WC predicts that V2Si [I4/mmm] has a calculated energy gap of 0.00 eV. PBEsol gives Nb5Ru [P4/mmm] ((001) biaxial strain, ε∥ = +2%, ε⊥ = 0) a N(E) within ~0.2 eV of EF of 0.779 states/eV per atom, a strain energy Es of 17.68 meV/atom and an average in-plane normal stress (+ tensile, − compressive) of 8.863 GPa. B3LYP gives Ge2As2Te5 [P-3m1] (+1% uniaxial strain along [0001]) a calculated Eg (direct) of 1.131 eV. r²SCAN+D3(BJ) gives WNb2S2Te4 [P3m1] a ΔHf of -0.52 eV per atom. AM05 gives TaNbCo2Si4 [P-4m2] a calculated energy gap of 0.00 eV. LDA (VWN) gives PbCl2-type cadmium difluoride (+3% (010) biaxial strain) a calculated energy gap of 2.49 eV. When unstrained CdF2 (Fm-3m) is measured, the band gap is 8.0 eV (approximate). PBEsol gives TaMnIr2 [Pmmm] (at 6 GPa) (remark: not the ground state) a V/N of 13.9 Å^3/atom. PBEsol predicts that Y3Sb2Se [Immm] has a frequency of the lowest Γ-point optical mode (negative values denote imaginary frequencies) of 61.41 cm⁻¹. PET-OMat-S (machine-learned potential) gives Ru4IrCo [P3m1] (-1.6% uniaxial strain along [11-20]) a strain energy Es of 4.730 meV/atom and a uniaxial stress σ (positive in tension) of -7.266 GPa. optB88-vdW gives SrFeSn2Ge [I4mm] a N(E) within ~0.2 eV of EF of 0.788 states/eV per atom, a spin polarization near the Fermi level of -41.55 % and a maximum spin magnetic moment on a single atom of 1.355 μ_B. PBEsol predicts that Ti2Nb4Ni9 [C2/m] has a frequency of the lowest Γ-point optical mode (negative values denote imaginary frequencies) of 101.3 cm⁻¹. HSE06+D3(BJ) gives InGa5Te3Se3 [Cm] (-0.5% (001) biaxial strain) a calculated energy gap of 1.68 eV.